Calculated properties

| compound | space group | theory | remark | Ba2ZrRuO6–Sr2ZrRuO6 mixing energy (C2/m endmembers as reference) [meV atom⁻¹] |
|---|---|---|---|---|
| RuZrSrBaO6 | Cm, No. 8 | DFT-r2SCAN | doubtful: it includes the strain energy of another functional's geometry | 6.667 |